Computed values

HSE06 hybrid DFT predicts that CuSbTe [C2/m] has a calculated VBM–CBM gap of 0.11 eV.

r2SCAN meta-GGA predicts that Ba2IrCu [Amm2] has a Ba 5p orbital occupancy per atom of 6.0, a band center ε_5p − E_F of occupied Ba states of -13.92 eV, an Ir 5d orbital occupancy per atom of 8.7, a band center ε_5d − E_F of occupied Ir states of -1.79 eV, a Cu 3d orbital occupancy per atom of 9.8 and a band center ε_3d − E_F of occupied Cu states of -2.96 eV.

r2SCAN+rVV10 predicts that C10H20N2NiS4 [P2_1/c] has a shortest H–C bond length of 1.09 angstrom, a shortest N–C bond length of 1.32 angstrom, a shortest C–S bond length of 1.72 angstrom and a shortest Ni–S bond length of 2.19 angstrom.

r2SCAN+rVV10 gives lanthanum sulfide chloride (LaSCl) [P4/nmm] a lanthanum electric field gradient (V_zz) of 3.39 ×10²¹ V/m², a quadrupole asymmetry parameter for lanthanum of 0.00, a magnitude of the La quadrupole coupling constant of 16.9 MHz, a maximum lanthanum nuclear quadrupole resonance (NQR) frequency of 3.62 MHz, a sulfur electric field gradient (V_zz) of -0.33 ×10²¹ V/m² and a quadrupole asymmetry parameter for sulfur of 0.00.

r2SCAN meta-GGA predicts that Ba3SnTa2O9 [P-3m1] has a Ba 5p orbital occupancy per atom of 5.9, a band center ε_5p − E_VBM of occupied Ba states of -13.18 eV, a Sn 5s orbital occupancy per atom of 1.7, a band center ε_5s − E_VBM of occupied Sn states of -4.45 eV, a Sn 5p orbital occupancy per atom of 1.0 and a band center ε_5p − E_VBM of occupied Sn states of -5.51 eV.

r2SCAN meta-GGA gives BaCa2YAu4 [R-3m] an absorptive part of the interband relative permittivity at 0.5 eV of 57, an absorptive part of the interband relative permittivity at 0.75 eV of 39, an absorptive part of the interband relative permittivity at 1 eV of 32, an absorptive part of the interband relative permittivity at 1.25 eV of 18, an absorptive part of the interband relative permittivity at 1.5 eV of 11 and an absorptive part of the interband relative permittivity at 2 eV of 8.1.

r2SCAN+rVV10 gives C15H14BrNO [P1] a shortest C–H bond length of 1.08 angstrom, a shortest C–N bond length of 1.28 angstrom, a shortest C–O bond length of 1.35 angstrom, a C–C nearest-neighbor distance of 1.38 angstrom and a shortest C–Br bond length of 1.90 angstrom.

r2SCAN meta-GGA gives YScPd4Al2 [P-6m2] an yttrium electric field gradient (V_zz) of -6.09 ×10²¹ V/m², a quadrupole asymmetry parameter for yttrium of 0.00, a scandium electric field gradient (V_zz) of -2.61 ×10²¹ V/m², a quadrupole asymmetry parameter for scandium of 0.00, a magnitude of the Sc quadrupole coupling constant of 13.9 MHz and a maximum scandium nuclear quadrupole resonance (NQR) frequency of 2.97 MHz.

r2SCAN meta-GGA gives YZn2Ga [P6_3/mmc] a shortest Zn–Ga bond length of 2.61 angstrom and a shortest Y–Zn bond length of 2.90 angstrom.

r2SCAN meta-GGA gives Ti3Mo2Rh [P4/mmm] an elastic stiffness C11 of 255 GPa, an elastic stiffness C12 of 179 GPa, an elastic stiffness C13 of 136 GPa, an elastic stiffness C33 of 304 GPa, an elastic stiffness C44 of 34.0 GPa and an elastic stiffness C66 of 34.1 GPa.

r2SCAN+rVV10 shifted to the HSE06 gap gives LuSAt [Pmmn] a n(0) of 2.30, a high-frequency dielectric constant ε_∞ of 5.29, an index of refraction n for 589 nm light of 2.44, a long-wavelength refractive-index anisotropy of 0.147, a Δn(589 nm) of 0.186 and an Abbe number of 12.

r2SCAN meta-GGA gives NaLaEuH6 [P3] a sodium electric field gradient (V_zz) of 1.01 ×10²¹ V/m², a quadrupole asymmetry parameter for sodium of 0.00, a magnitude of the Na quadrupole coupling constant of 2.53 MHz, a maximum sodium nuclear quadrupole resonance (NQR) frequency of 1.27 MHz, a lanthanum electric field gradient (V_zz) of -8.78 ×10²¹ V/m² and a quadrupole asymmetry parameter for lanthanum of 0.00.

r2SCAN+rVV10 gives K6MnS4 [P63mc] a K 3p orbital occupancy per atom of 6.0, a band center ε_3p − E_VBM of occupied K states of -13.81 eV, a Mn 3d orbital occupancy per atom of 5.4, a band center ε_3d − E_VBM of occupied Mn states of -2.06 eV, a S 3p orbital occupancy per atom of 5.4 and a band center ε_3p − E_VBM of occupied S states of -1.51 eV.

r2SCAN meta-GGA predicts that Ca2Pd2In3 [C2/m] has a calcium electric field gradient (V_zz) of -2.27 ×10²¹ V/m², a quadrupole asymmetry parameter for calcium of 0.36, a magnitude of the Ca quadrupole coupling constant of 2.24 MHz, a maximum calcium nuclear quadrupole resonance (NQR) frequency of 0.473 MHz, a palladium electric field gradient (V_zz) of 7.98 ×10²¹ V/m² and a quadrupole asymmetry parameter for palladium of 0.29.

r2SCAN+rVV10 predicts that NbVS4 [Cmm2] has a shortest V–S bond length of 2.39 angstrom and a shortest Nb–S bond length of 2.44 angstrom.

r2SCAN+U predicts that Na2CoFeF8 [Cmmm] has a ⟨q_Bader⟩(Na) of 0.91 e, a ⟨q_Bader⟩(Co) of 1.99 e, a ⟨q_Bader⟩(Fe) of 2.14 e and a ⟨q_Bader⟩(F) of -0.74 e.